Relaxed structures from a DFT study of Ir(C2H4)2(acac) adsorbed on Ir(111) precovered with 7.4 O per nm²

They can include metastable forms and reference structures, such as a clean host or a free molecule. Learned potentials proposed many of the starting structures, and made any amorphous part.

A slab (C9H15Ir151O14), relaxed in rev-vdW-DF2 with the first 100 atoms held:
189
Lattice="13.643 0 0 -6.8215 11.8152 0 0 0 30" pbc="T T F"
Ir 1.364 0.788 6
Ir 4.093 0.788 6
Ir 6.821 0.788 6
Ir 9.55 0.788 6
Ir 12.279 0.788 6
Ir 0 3.151 6
Ir 2.729 3.151 6
Ir 5.457 3.151 6
Ir 8.186 3.151 6
Ir 10.914 3.151 6
Ir -1.364 5.514 6
Ir 1.364 5.514 6
Ir 4.093 5.514 6
Ir 6.822 5.514 6
Ir 9.55 5.514 6
Ir -2.729 7.877 6
Ir 0 7.877 6
Ir 2.729 7.877 6
Ir 5.457 7.877 6
Ir 8.186 7.877 6
Ir -4.093 10.24 6
Ir -1.364 10.24 6
Ir 1.364 10.24 6
Ir 4.093 10.24 6
Ir 6.822 10.24 6
Ir 0 0 8.228
Ir 2.729 0 8.228
Ir 5.457 0 8.228
Ir 8.186 0 8.228
Ir 10.914 0 8.228
Ir -1.364 2.363 8.228
Ir 1.364 2.363 8.228
Ir 4.093 2.363 8.228
Ir 6.822 2.363 8.228
Ir 9.55 2.363 8.228
Ir -2.729 4.726 8.228
Ir 0 4.726 8.228
Ir 2.729 4.726 8.228
Ir 5.457 4.726 8.228
Ir 8.186 4.726 8.228
Ir -4.093 7.089 8.228
Ir -1.364 7.089 8.228
Ir 1.364 7.089 8.228
Ir 4.093 7.089 8.228
Ir 6.821 7.089 8.228
Ir -5.457 9.452 8.228
Ir -2.729 9.452 8.228
Ir 0 9.452 8.228
Ir 2.729 9.452 8.228
Ir 5.457 9.452 8.228
Ir 0 1.575 10.456
Ir 2.729 1.575 10.456
Ir 5.457 1.575 10.456
Ir 8.186 1.575 10.456
Ir 10.914 1.575 10.456
Ir -1.364 3.938 10.456
Ir 1.364 3.938 10.456
Ir 4.093 3.938 10.456
Ir 6.822 3.938 10.456
Ir 9.55 3.938 10.456
Ir -2.729 6.301 10.456
Ir 0 6.301 10.456
Ir 2.729 6.301 10.456
Ir 5.457 6.301 10.456
Ir 8.186 6.301 10.456
Ir -4.093 8.665 10.456
Ir -1.364 8.665 10.456
Ir 1.364 8.665 10.456
Ir 4.093 8.665 10.456
Ir 6.821 8.665 10.456
Ir -5.457 11.027 10.456
Ir -2.729 11.027 10.456
Ir 0 11.027 10.456
Ir 2.729 11.027 10.456
Ir 5.457 11.027 10.456
Ir 1.364 0.788 12.684
Ir 4.093 0.788 12.684
Ir 6.821 0.788 12.684
Ir 9.55 0.788 12.684
Ir 12.279 0.788 12.684
Ir 0 3.151 12.684
Ir 2.729 3.151 12.684
Ir 5.457 3.151 12.684
Ir 8.186 3.151 12.684
Ir 10.914 3.151 12.684
Ir -1.364 5.514 12.684
Ir 1.364 5.514 12.684
Ir 4.093 5.514 12.684
Ir 6.822 5.514 12.684
Ir 9.55 5.514 12.684
Ir -2.729 7.877 12.684
Ir 0 7.877 12.684
Ir 2.729 7.877 12.684
Ir 5.457 7.877 12.684
Ir 8.186 7.877 12.684
Ir -4.093 10.24 12.684
Ir -1.364 10.24 12.684
Ir 1.364 10.24 12.684
Ir 4.093 10.24 12.684
Ir 6.822 10.24 12.684
Ir 2.73 0.023 14.888
Ir 8.193 0.005 14.912
Ir 10.897 0.007 14.916
Ir -1.356 2.355 14.89
Ir 1.345 2.357 14.886
Ir 4.086 2.36 14.925
Ir 6.819 2.376 14.892
Ir 9.548 2.353 14.926
Ir -2.733 4.736 14.903
Ir -0.005 4.729 14.911
Ir 2.721 4.733 14.884
Ir 5.449 4.711 14.913
Ir 8.204 4.737 14.928
Ir -4.097 7.094 14.918
Ir -1.363 7.098 14.898
Ir 4.086 7.08 14.939
Ir 6.803 7.083 14.888
Ir -2.744 9.436 14.897
Ir 2.716 9.442 14.878
Ir -5.465 9.468 14.876
Ir -0.008 9.463 14.932
Ir 5.459 9.454 14.913
Ir -1.369 11.798 14.905
Ir 6.81 11.792 14.916
Ir 1.369 7.104 14.971
Ir 5.424 1.558 17.106
Ir -1.326 3.941 17.083
Ir 1.312 3.935 17.116
Ir 0.008 6.254 17.062
Ir 5.475 6.354 17.134
Ir -4.084 8.635 17.112
Ir 4.112 8.647 17.087
Ir -1.394 8.682 17.138
Ir 6.808 8.676 17.117
Ir -2.709 11.021 17.089
Ir -0.078 11.017 17.149
Ir 8.217 1.534 17.179
Ir 10.866 1.55 17.185
Ir -0.005 1.605 17.151
Ir 2.772 1.569 17.164
Ir 4.114 3.862 17.172
Ir 6.783 3.91 17.155
Ir 9.622 4.018 17.171
Ir -2.659 6.323 17.192
Ir 8.274 6.309 17.193
Ir 5.505 10.949 17.168
Ir -5.478 10.995 17.166
Ir 2.728 11.052 17.183
Ir 2.643 6.364 17.288
Ir 1.338 8.58 17.252
O 1.385 0.784 18.427
O 12.278 0.758 18.427
O 2.652 3.177 18.448
O 8.212 3.159 18.413
O 4.105 5.481 18.385
O 6.843 5.526 18.427
O -4.022 10.25 18.43
O 1.31 10.229 18.43
O 6.729 0.809 18.462
O 11.003 3.205 18.456
O 8.152 7.923 18.453
O 4.103 10.162 18.456
O -0.408 6.226 19.077
C -1.756 6.705 19.172
C -1.829 8.207 19.226
H 4.213 7.624 19.45
H -2.867 8.517 19.392
Ir 1.439 7.18 19.661
H 1.039 4.545 20.024
H -2.421 4.882 20.144
C -0.99 8.993 20.121
H 2.737 9.5 20.158
C -2.491 5.97 20.276
H -3.552 6.259 20.282
C 3.521 7.486 20.28
H -2.503 10.545 20.261
H -0.798 11.104 20.379
H 2.775 4.908 20.503
C 1.733 5.228 20.52
O 0.145 8.656 20.552
C -1.506 10.304 20.646
C 2.724 8.554 20.7
H 3.807 6.692 20.973
H -2.054 6.24 21.256
C 1.241 6.109 21.516
H 2.351 8.61 21.725
H -1.534 10.248 21.746
H 0.187 6.071 21.799
H 1.91 6.496 22.289

A slab (C9H15Ir151O14), relaxed in rev-vdW-DF2 with the first 100 atoms held:
189
Lattice="13.643 0 0 -6.8215 11.8152 0 0 0 30" pbc="T T F"
Ir 1.364 0.788 6
Ir 4.093 0.788 6
Ir 6.821 0.788 6
Ir 9.55 0.788 6
Ir 12.279 0.788 6
Ir 0 3.151 6
Ir 2.729 3.151 6
Ir 5.457 3.151 6
Ir 8.186 3.151 6
Ir 10.914 3.151 6
Ir -1.364 5.514 6
Ir 1.364 5.514 6
Ir 4.093 5.514 6
Ir 6.822 5.514 6
Ir 9.55 5.514 6
Ir -2.729 7.877 6
Ir 0 7.877 6
Ir 2.729 7.877 6
Ir 5.457 7.877 6
Ir 8.186 7.877 6
Ir -4.093 10.24 6
Ir -1.364 10.24 6
Ir 1.364 10.24 6
Ir 4.093 10.24 6
Ir 6.822 10.24 6
Ir 0 0 8.228
Ir 2.729 0 8.228
Ir 5.457 0 8.228
Ir 8.186 0 8.228
Ir 10.914 0 8.228
Ir -1.364 2.363 8.228
Ir 1.364 2.363 8.228
Ir 4.093 2.363 8.228
Ir 6.822 2.363 8.228
Ir 9.55 2.363 8.228
Ir -2.729 4.726 8.228
Ir 0 4.726 8.228
Ir 2.729 4.726 8.228
Ir 5.457 4.726 8.228
Ir 8.186 4.726 8.228
Ir -4.093 7.089 8.228
Ir -1.364 7.089 8.228
Ir 1.364 7.089 8.228
Ir 4.093 7.089 8.228
Ir 6.821 7.089 8.228
Ir -5.457 9.452 8.228
Ir -2.729 9.452 8.228
Ir 0 9.452 8.228
Ir 2.729 9.452 8.228
Ir 5.457 9.452 8.228
Ir 0 1.575 10.456
Ir 2.729 1.575 10.456
Ir 5.457 1.575 10.456
Ir 8.186 1.575 10.456
Ir 10.914 1.575 10.456
Ir -1.364 3.938 10.456
Ir 1.364 3.938 10.456
Ir 4.093 3.938 10.456
Ir 6.822 3.938 10.456
Ir 9.55 3.938 10.456
Ir -2.729 6.301 10.456
Ir 0 6.301 10.456
Ir 2.729 6.301 10.456
Ir 5.457 6.301 10.456
Ir 8.186 6.301 10.456
Ir -4.093 8.665 10.456
Ir -1.364 8.665 10.456
Ir 1.364 8.665 10.456
Ir 4.093 8.665 10.456
Ir 6.821 8.665 10.456
Ir -5.457 11.027 10.456
Ir -2.729 11.027 10.456
Ir 0 11.027 10.456
Ir 2.729 11.027 10.456
Ir 5.457 11.027 10.456
Ir 1.364 0.788 12.684
Ir 4.093 0.788 12.684
Ir 6.821 0.788 12.684
Ir 9.55 0.788 12.684
Ir 12.279 0.788 12.684
Ir 0 3.151 12.684
Ir 2.729 3.151 12.684
Ir 5.457 3.151 12.684
Ir 8.186 3.151 12.684
Ir 10.914 3.151 12.684
Ir -1.364 5.514 12.684
Ir 1.364 5.514 12.684
Ir 4.093 5.514 12.684
Ir 6.822 5.514 12.684
Ir 9.55 5.514 12.684
Ir -2.729 7.877 12.684
Ir 0 7.877 12.684
Ir 2.729 7.877 12.684
Ir 5.457 7.877 12.684
Ir 8.186 7.877 12.684
Ir -4.093 10.24 12.684
Ir -1.364 10.24 12.684
Ir 1.364 10.24 12.684
Ir 4.093 10.24 12.684
Ir 6.822 10.24 12.684
Ir 0.007 0.004 14.917
Ir 2.732 0.024 14.893
Ir 8.18 0.015 14.886
Ir 10.897 0.001 14.913
Ir 1.35 2.359 14.886
Ir 4.091 2.356 14.921
Ir 6.819 2.379 14.89
Ir 9.548 2.351 14.928
Ir 12.282 2.353 14.886
Ir -2.724 4.727 14.926
Ir -0.006 4.721 14.927
Ir 2.714 4.728 14.912
Ir 5.448 4.71 14.911
Ir 8.208 4.739 14.924
Ir -4.092 7.091 14.921
Ir -1.362 7.098 14.9
Ir 4.088 7.065 14.921
Ir 6.808 7.089 14.883
Ir -2.742 9.437 14.894
Ir 2.719 9.445 14.876
Ir -5.465 9.473 14.881
Ir -0.01 9.463 14.93
Ir 5.457 9.462 14.912
Ir -1.372 11.796 14.905
Ir 1.373 7.106 14.963
Ir 4.13 8.668 17.05
Ir 5.433 1.554 17.1
Ir 4.129 3.85 17.145
Ir 6.776 3.92 17.149
Ir -1.396 3.963 17.141
Ir 0.003 6.294 17.056
Ir 5.495 6.356 17.125
Ir -4.088 8.635 17.11
Ir -1.395 8.684 17.144
Ir 6.757 8.724 17.133
Ir -2.702 11.011 17.089
Ir 2.722 11.007 17.105
Ir 5.417 10.953 17.11
Ir 8.199 1.529 17.172
Ir 10.844 1.474 17.194
Ir 2.79 1.551 17.18
Ir 1.387 3.976 17.159
Ir 9.586 4.006 17.168
Ir -2.656 6.325 17.201
Ir 8.254 6.312 17.183
Ir 1.367 8.613 17.245
Ir -5.48 10.995 17.169
Ir -0.065 11.006 17.165
Ir -0.023 1.554 17.264
Ir 2.631 6.382 17.273
O 4.106 5.498 18.347
O 10.904 3.136 18.444
O 8.188 3.162 18.409
O -0.018 3.253 18.441
O 6.843 5.53 18.438
O 8.116 7.942 18.427
O -4.022 10.234 18.425
O 1.377 10.268 18.435
O 12.199 0.617 18.485
O 1.433 0.736 18.453
O 6.733 0.803 18.464
O 2.756 3.151 18.469
O -0.361 6.263 19.078
C -1.716 6.718 19.184
C -1.814 8.217 19.237
H 4.223 7.764 19.307
H -2.856 8.513 19.407
Ir 1.48 7.252 19.643
H 1.124 4.615 20.085
H -2.343 4.877 20.144
C -0.978 9.021 20.122
H 2.738 9.608 20.068
C 3.567 7.608 20.17
H -2.493 10.573 20.226
C -2.431 5.962 20.286
H -3.496 6.233 20.304
H -0.794 11.125 20.448
H 2.869 5.02 20.506
C 1.821 5.319 20.545
O 0.167 8.706 20.541
C 2.769 8.666 20.618
C -1.516 10.32 20.653
H 3.914 6.827 20.851
H -1.989 6.229 21.265
C 1.343 6.217 21.53
H 2.443 8.729 21.658
H -1.606 10.231 21.748
H 0.297 6.175 21.84
H 2.025 6.635 22.275

A slab (C9H15Ir151O14), relaxed in rev-vdW-DF2 with the first 100 atoms held:
189
Lattice="13.643 0 0 -6.8215 11.8152 0 0 0 30" pbc="T T F"
Ir 1.364 0.788 6
Ir 4.093 0.788 6
Ir 6.821 0.788 6
Ir 9.55 0.788 6
Ir 12.279 0.788 6
Ir 0 3.151 6
Ir 2.729 3.151 6
Ir 5.457 3.151 6
Ir 8.186 3.151 6
Ir 10.914 3.151 6
Ir -1.364 5.514 6
Ir 1.364 5.514 6
Ir 4.093 5.514 6
Ir 6.822 5.514 6
Ir 9.55 5.514 6
Ir -2.729 7.877 6
Ir 0 7.877 6
Ir 2.729 7.877 6
Ir 5.457 7.877 6
Ir 8.186 7.877 6
Ir -4.093 10.24 6
Ir -1.364 10.24 6
Ir 1.364 10.24 6
Ir 4.093 10.24 6
Ir 6.822 10.24 6
Ir 0 0 8.228
Ir 2.729 0 8.228
Ir 5.457 0 8.228
Ir 8.186 0 8.228
Ir 10.914 0 8.228
Ir -1.364 2.363 8.228
Ir 1.364 2.363 8.228
Ir 4.093 2.363 8.228
Ir 6.822 2.363 8.228
Ir 9.55 2.363 8.228
Ir -2.729 4.726 8.228
Ir 0 4.726 8.228
Ir 2.729 4.726 8.228
Ir 5.457 4.726 8.228
Ir 8.186 4.726 8.228
Ir -4.093 7.089 8.228
Ir -1.364 7.089 8.228
Ir 1.364 7.089 8.228
Ir 4.093 7.089 8.228
Ir 6.821 7.089 8.228
Ir -5.457 9.452 8.228
Ir -2.729 9.452 8.228
Ir 0 9.452 8.228
Ir 2.729 9.452 8.228
Ir 5.457 9.452 8.228
Ir 0 1.575 10.456
Ir 2.729 1.575 10.456
Ir 5.457 1.575 10.456
Ir 8.186 1.575 10.456
Ir 10.914 1.575 10.456
Ir -1.364 3.938 10.456
Ir 1.364 3.938 10.456
Ir 4.093 3.938 10.456
Ir 6.822 3.938 10.456
Ir 9.55 3.938 10.456
Ir -2.729 6.301 10.456
Ir 0 6.301 10.456
Ir 2.729 6.301 10.456
Ir 5.457 6.301 10.456
Ir 8.186 6.301 10.456
Ir -4.093 8.665 10.456
Ir -1.364 8.665 10.456
Ir 1.364 8.665 10.456
Ir 4.093 8.665 10.456
Ir 6.821 8.665 10.456
Ir -5.457 11.027 10.456
Ir -2.729 11.027 10.456
Ir 0 11.027 10.456
Ir 2.729 11.027 10.456
Ir 5.457 11.027 10.456
Ir 1.364 0.788 12.684
Ir 4.093 0.788 12.684
Ir 6.821 0.788 12.684
Ir 9.55 0.788 12.684
Ir 12.279 0.788 12.684
Ir 0 3.151 12.684
Ir 2.729 3.151 12.684
Ir 5.457 3.151 12.684
Ir 8.186 3.151 12.684
Ir 10.914 3.151 12.684
Ir -1.364 5.514 12.684
Ir 1.364 5.514 12.684
Ir 4.093 5.514 12.684
Ir 6.822 5.514 12.684
Ir 9.55 5.514 12.684
Ir -2.729 7.877 12.684
Ir 0 7.877 12.684
Ir 2.729 7.877 12.684
Ir 5.457 7.877 12.684
Ir 8.186 7.877 12.684
Ir -4.093 10.24 12.684
Ir -1.364 10.24 12.684
Ir 1.364 10.24 12.684
Ir 4.093 10.24 12.684
Ir 6.822 10.24 12.684
Ir 2.712 0.015 14.907
Ir 8.197 0.007 14.913
Ir 10.915 0 14.944
Ir -1.366 2.368 14.858
Ir 1.342 2.355 14.881
Ir 4.099 2.367 14.902
Ir 6.823 2.379 14.889
Ir 9.548 2.35 14.927
Ir -2.736 4.74 14.9
Ir -0.006 4.727 14.912
Ir 2.72 4.733 14.887
Ir 5.448 4.718 14.91
Ir 8.201 4.74 14.931
Ir -4.094 7.094 14.919
Ir -1.363 7.099 14.897
Ir 4.088 7.084 14.937
Ir 6.802 7.093 14.918
Ir -2.747 9.431 14.896
Ir 2.716 9.442 14.879
Ir -0.007 9.462 14.934
Ir 5.458 9.453 14.924
Ir 8.179 9.45 14.855
Ir -1.372 11.8 14.903
Ir 6.815 11.792 14.92
Ir 1.369 7.104 14.975
Ir 0.016 1.588 17.106
Ir 2.706 1.583 17.073
Ir 5.423 1.566 17.092
Ir 1.305 3.897 17.112
Ir -1.338 3.951 17.086
Ir 0.007 6.25 17.06
Ir 5.444 6.354 17.141
Ir -4.077 8.644 17.133
Ir 4.077 8.636 17.103
Ir -1.397 8.692 17.139
Ir -2.728 11.035 17.058
Ir -0.091 11.028 17.142
Ir 8.207 1.54 17.174
Ir 10.875 1.579 17.206
Ir 4.102 3.848 17.174
Ir 6.766 3.91 17.156
Ir 9.619 4.019 17.165
Ir -2.652 6.322 17.191
Ir 8.281 6.294 17.172
Ir 6.8 8.617 17.196
Ir 5.465 11.028 17.217
Ir -5.402 11.1 17.194
Ir 2.714 11.063 17.185
Ir 2.633 6.35 17.294
Ir 1.325 8.574 17.253
O 8.201 3.163 18.408
O 4.084 5.465 18.401
O 6.831 5.522 18.413
O 1.297 10.237 18.421
O 4.051 10.161 18.45
O 6.871 10.239 18.428
O 6.717 0.814 18.462
O 12.344 0.873 18.454
O 2.643 3.085 18.456
O 10.994 3.217 18.463
O 8.229 7.855 18.47
O -4.004 10.291 18.452
O -0.411 6.223 19.076
C -1.757 6.706 19.171
C -1.828 8.208 19.226
H -2.865 8.518 19.397
H 4.208 7.62 19.454
Ir 1.434 7.174 19.663
H 1.037 4.537 20.013
H -2.425 4.886 20.146
C -0.988 8.993 20.121
H 2.729 9.494 20.165
H -2.481 10.565 20.231
C -2.496 5.975 20.274
H -3.557 6.263 20.276
C 3.516 7.48 20.284
H -0.772 11.098 20.411
H 2.772 4.901 20.495
C 1.73 5.218 20.514
O 0.143 8.65 20.556
C -1.5 10.306 20.645
C 2.718 8.547 20.706
H 3.802 6.684 20.975
H -2.063 6.247 21.255
C 1.235 6.094 21.514
H 2.345 8.6 21.73
H -1.567 10.235 21.742
H 0.181 6.054 21.796
H 1.903 6.479 22.289

A slab (C9H15Ir151O14, net moment 0.4 μB), relaxed in rev-vdW-DF2 with the first 100 atoms held:
189
Lattice="13.643 0 0 -6.8215 11.8152 0 0 0 30" pbc="T T F"
Ir 1.364 0.788 6
Ir 4.093 0.788 6
Ir 6.821 0.788 6
Ir 9.55 0.788 6
Ir 12.279 0.788 6
Ir 0 3.151 6
Ir 2.729 3.151 6
Ir 5.457 3.151 6
Ir 8.186 3.151 6
Ir 10.914 3.151 6
Ir -1.364 5.514 6
Ir 1.364 5.514 6
Ir 4.093 5.514 6
Ir 6.822 5.514 6
Ir 9.55 5.514 6
Ir -2.729 7.877 6
Ir 0 7.877 6
Ir 2.729 7.877 6
Ir 5.457 7.877 6
Ir 8.186 7.877 6
Ir -4.093 10.24 6
Ir -1.364 10.24 6
Ir 1.364 10.24 6
Ir 4.093 10.24 6
Ir 6.822 10.24 6
Ir 0 0 8.228
Ir 2.729 0 8.228
Ir 5.457 0 8.228
Ir 8.186 0 8.228
Ir 10.914 0 8.228
Ir -1.364 2.363 8.228
Ir 1.364 2.363 8.228
Ir 4.093 2.363 8.228
Ir 6.822 2.363 8.228
Ir 9.55 2.363 8.228
Ir -2.729 4.726 8.228
Ir 0 4.726 8.228
Ir 2.729 4.726 8.228
Ir 5.457 4.726 8.228
Ir 8.186 4.726 8.228
Ir -4.093 7.089 8.228
Ir -1.364 7.089 8.228
Ir 1.364 7.089 8.228
Ir 4.093 7.089 8.228
Ir 6.821 7.089 8.228
Ir -5.457 9.452 8.228
Ir -2.729 9.452 8.228
Ir 0 9.452 8.228
Ir 2.729 9.452 8.228
Ir 5.457 9.452 8.228
Ir 0 1.575 10.456
Ir 2.729 1.575 10.456
Ir 5.457 1.575 10.456
Ir 8.186 1.575 10.456
Ir 10.914 1.575 10.456
Ir -1.364 3.938 10.456
Ir 1.364 3.938 10.456
Ir 4.093 3.938 10.456
Ir 6.822 3.938 10.456
Ir 9.55 3.938 10.456
Ir -2.729 6.301 10.456
Ir 0 6.301 10.456
Ir 2.729 6.301 10.456
Ir 5.457 6.301 10.456
Ir 8.186 6.301 10.456
Ir -4.093 8.665 10.456
Ir -1.364 8.665 10.456
Ir 1.364 8.665 10.456
Ir 4.093 8.665 10.456
Ir 6.821 8.665 10.456
Ir -5.457 11.027 10.456
Ir -2.729 11.027 10.456
Ir 0 11.027 10.456
Ir 2.729 11.027 10.456
Ir 5.457 11.027 10.456
Ir 1.364 0.788 12.684
Ir 4.093 0.788 12.684
Ir 6.821 0.788 12.684
Ir 9.55 0.788 12.684
Ir 12.279 0.788 12.684
Ir 0 3.151 12.684
Ir 2.729 3.151 12.684
Ir 5.457 3.151 12.684
Ir 8.186 3.151 12.684
Ir 10.914 3.151 12.684
Ir -1.364 5.514 12.684
Ir 1.364 5.514 12.684
Ir 4.093 5.514 12.684
Ir 6.822 5.514 12.684
Ir 9.55 5.514 12.684
Ir -2.729 7.877 12.684
Ir 0 7.877 12.684
Ir 2.729 7.877 12.684
Ir 5.457 7.877 12.684
Ir 8.186 7.877 12.684
Ir -4.093 10.24 12.684
Ir -1.364 10.24 12.684
Ir 1.364 10.24 12.684
Ir 4.093 10.24 12.684
Ir 6.822 10.24 12.684
Ir 5.464 0.002 14.87
Ir 8.186 0.002 14.934
Ir 10.913 0.004 14.863
Ir 13.631 0.003 14.91
Ir 12.277 2.35 14.92
Ir 1.372 2.371 14.92
Ir 4.081 2.355 14.902
Ir 6.826 2.371 14.949
Ir 9.552 2.369 14.871
Ir -2.726 4.728 14.916
Ir -0.01 4.727 14.866
Ir 2.715 4.739 14.924
Ir 5.461 4.717 14.897
Ir 8.189 4.741 14.9
Ir -1.362 7.098 14.921
Ir 1.358 7.093 14.863
Ir 4.083 7.086 14.941
Ir 6.818 7.091 14.865
Ir 9.536 7.081 14.906
Ir 0.001 9.44 14.915
Ir 5.459 9.435 14.915
Ir -5.446 9.468 14.913
Ir -2.735 9.454 14.921
Ir 2.727 9.472 14.897
Ir -4.08 11.811 14.89
Ir 5.466 1.591 17.117
Ir 10.916 1.573 17.129
Ir -1.445 3.938 17.131
Ir 4.08 3.931 17.07
Ir 9.612 3.992 17.145
Ir -2.703 6.215 17.137
Ir -0.012 6.304 17.128
Ir 5.431 6.285 17.114
Ir 1.363 8.666 17.126
Ir 6.824 8.678 17.093
Ir -5.458 11.025 17.097
Ir 0.034 11.009 17.113
Ir 5.476 11.01 17.098
Ir -0.089 1.504 17.173
Ir 8.119 1.521 17.195
Ir 2.736 1.623 17.176
Ir 1.392 3.932 17.181
Ir 6.744 3.927 17.171
Ir 2.77 6.271 17.196
Ir 8.185 6.289 17.198
Ir -1.269 8.616 17.17
Ir 4.184 8.619 17.184
Ir -4.114 8.738 17.179
Ir -2.74 10.997 17.199
Ir 2.692 11.014 17.198
O 1.339 0.73 18.448
O -0.082 3.16 18.404
O 8.248 3.189 18.381
O 1.311 5.55 18.45
O -2.717 7.794 18.396
O 2.71 7.901 18.435
O 4.157 10.248 18.435
O 4.147 0.817 18.451
O 9.584 0.824 18.46
O 6.707 5.514 18.52
O 8.13 7.941 18.453
O -1.272 10.241 18.459
H 5.135 7.572 20.1
H 9.066 5.217 20.27
H 6.237 0.494 20.401
H 7.861 1.276 20.379
H 2.234 2.898 20.398
H 2.149 4.696 20.389
H 6.842 8.184 20.445
H 4.304 1.806 20.636
H 8.798 7.018 20.565
C 4.862 2.734 20.749
C 4.104 3.911 20.811
C 6.001 7.569 20.77
C 6.882 1.246 20.875
C 6.255 2.61 20.865
C 2.607 3.82 20.863
O 4.577 5.113 20.886
C 8.622 5.994 20.901
O 7.086 3.584 21.029
Ir 6.551 5.544 21.147
H 7.054 0.943 21.922
H 2.299 3.816 21.923
C 5.816 7.265 22.137
C 8.348 5.716 22.259
H 4.811 7.04 22.507
H 8.586 4.73 22.666
H 6.507 7.657 22.886
H 8.322 6.525 22.992
